DFT-PBEsol gives Cu4ZnNb (No. 216) (remark: without LO-TO splitting) a highest zone-center phonon of 380 cm⁻¹. PET-OMAD-S (machine-learned potential) predicts that AgPt (No. 187) (remark: without LO-TO splitting) has a highest zone-center phonon of 180 cm⁻¹. DFT-HSE06 predicts that AuSi (No. 71) (remark: without LO-TO splitting) has a highest zone-center phonon of 421 cm⁻¹. DFT-PBEsol predicts that Cs2RuO2Cl4 (I4/mmm) (remark: without LO-TO splitting) has a highest zone-center phonon of 894 cm⁻¹. MACE-MPA-0 (machine-learned potential) predicts that TiScNO2 (No. 24) (remark: without LO-TO splitting) has a highest zone-center phonon of 789 cm⁻¹. MACE-MPA-0+D3(BJ) (machine-learned potential) predicts that chalcopyrite cadmium tin diarsenide (biaxially strained by +0.8% in the (110) plane) (remark: without LO-TO splitting) has a highest zone-center phonon of 217 cm⁻¹. PET-MAD-S 1.6 (machine-learned potential) predicts that Al2InGa4N7 (No. 160) (remark: without LO-TO splitting) has a highest zone-center phonon of 725 cm⁻¹. PET-OMat-S (machine-learned potential) gives LaPdIn2Si (Imm2) (remark: without LO-TO splitting) a highest zone-center phonon of 305 cm⁻¹. HSE06+D3(BJ) predicts that WSeTe (No. 6) (remark: without LO-TO splitting) has a highest zone-center phonon of 298 cm⁻¹. DFT-PBEsol predicts that Ca2Al3 (Immm) (remark: without LO-TO splitting) has a highest zone-center phonon of 354 cm⁻¹. DFT-PBEsol predicts that MgYIr2In2 (P-3m1) (remark: without LO-TO splitting) has a highest zone-center phonon of 268 cm⁻¹. SG4 predicts that Mg5S4Te (I-4m2) (+2% biaxial strain in the (001) plane) (remark: without LO-TO splitting) has a highest zone-center phonon of 364 cm⁻¹. SevenNet-l3i5 (machine-learned potential) gives palladium(IV) oxide (No. 205) (remark: without LO-TO splitting) a highest zone-center phonon of 770 cm⁻¹. DFT-PBEsol predicts that YNi4Ge (Cmmm) (remark: without LO-TO splitting) has a highest zone-center phonon of 322 cm⁻¹. PET-OMat-S (machine-learned potential) predicts that InWTi2 (No. 123) (under uniaxial strain of +3% in the [110] direction, other dimensions fixed) (remark: without LO-TO splitting) has a highest zone-center phonon of 278 cm⁻¹. PET-OMat-S (machine-learned potential) predicts that Zn3Cd3S2Se4 (No. 156) (uniaxial strain ∥ [1-100]: +0.8%) (remark: without LO-TO splitting) has a highest zone-center phonon of 299 cm⁻¹.